Simulation summary

the gas-phase dissociation Si(OMe)2(OEt) → Si(OMe)(OEt) + OCH3 by ωB97M-V//ωB97X-D3(BJ) (remark: not checked against measurements) -> D_0 2.61 eV
a-InGaZnO4 at a low density of 5.24 g/cm³, Zn atom (bonded to 4 O at 1.94 to 2.10 Å) (the lower in coupling of 2 such), defect-free, quenched sample 6 by HSE06 on r²SCAN geometries (remark: such values missed their lab check; a learned potential made the glass; the sign means little, as η is near 1) -> C_Q (e²qQ/h) of ⁶⁷Zn 17.9 MHz
HBr adsorbed on Mo(110) precovered with 3.6 Br per nm², 1.12 nm² cell by rev-vdW-DF2 -> total net Bader charge summed over the adsorbate atoms -0.08 e, work function change upon adsorption, ΔΦ -0.27 eV, highest harmonic vibrational frequency of the adsorbate 1831 cm-1
isolated GeO2(110) slab of 3 cation planes built from the α-PbO2-like Pbcn phase, indexed on a 4.3 × 5.3 × 4.8 Å cell, bare by r²SCAN+rVV10 (remark: not checked against measurements; the k-mesh can miss a band edge) -> Eea relative to the bulk conduction-band edge (mean of both sides) 5.50 eV
(0001)-oriented α-Al2O3 with its surface hydroxylated to 15.3 bridging OH per nm², N atom (in C4H12NSi; bonded to 2 C and Si; accepting an H bond from O) of the adsorbed product of the step O-H* + SiH2(NEt2)2 → O-SiH2(NEt2)* + HNEt2, coverage 0.73 per nm² by r²SCAN ΔSCF on r²SCAN+rVV10 geometries (remark: its lab check passed, but had no case like this; the product may have lower forms) -> EB(N 1s) (adsorbate-free surface E_vac = 0, calibrated to one experimental line) 402.79 eV
Si0.5Ge0.5(100)-(2×1):H (one H per dimer atom), etch step (*Si)2Ge(OH)2 + H2O(g) → (*Si)Ge(OH)3 + *SiH (H2O breaking the Ge-Si back bond; once the site has reacted with 1 H2O), at the Ge that starts bonded to O at 1.79, O at 1.80, Si at 2.40 and Si at 2.41 Å, whose 2.41 Å bond breaks, 1.22 nm² cell by transition-state theory on RPBE//r²SCAN+rVV10 (remark: r2SCAN+rVV10 missed its lab check on barriers; one random arrangement of the alloy) -> base-10 logarithm of the reaction rate in s⁻¹ per unoccupied site, starting from the gaseous reactant at 1 Torr and 25 °C -24.0, base-10 logarithm of the reaction rate in s⁻¹ per unoccupied site, starting from the gaseous reactant at 1 Torr and 250 °C -13.0, base-10 logarithm of the reaction rate in s⁻¹ per unoccupied site, starting from the gaseous reactant at 1 Torr and 600 °C -7.0, log10(k/s⁻¹) for barrier crossing from the adsorbed state at 25 °C -15.6
the gas-phase reaction TiCp2Me2 + NH3 → TiCp2Me(NH2) + CH4 by ωB97M-V//PBE0-D3(BJ) (remark: not checked against measurements) -> 298 K reaction enthalpy -92.5 kJ/mol, ΔG (298 K, 1 bar) -87 kJ/mol, ΔG (500 K, 1 bar) -83 kJ/mol, ΔG (700 K, 1 bar) -79 kJ/mol
amorphous In-Ga-Zn oxide (In:Ga:Zn = 1:1:4), O atom (neighbours Ga at 1.90 Å (which has 5 O), In at 2.10 Å (6 O), Zn at 2.11 Å (4 O), Zn at 2.20 Å (4 O); 2.79 Å from the defect) at an O vacancy (charge 0; the missing O was bonded to 1 Ga and 3 Zn; nearest metals Zn at 1.5 Å, Ga at 1.6 Å, Zn at 2.2 Å, Zn at 2.6 Å and Zn at 2.8 Å) by r2SCAN meta-GGA (remark: not checked against measurements; a learned potential made the glass; includes a lasting rearrangement of the glass; with the core hole its sign may differ) -> O 1s XPS binding energy shift (initial-state approximation) referenced to the mean of all O sites in the defect-free film 0.06 eV, O 1s BE shift (initial state only, same atom, defective minus pristine) 0.44 eV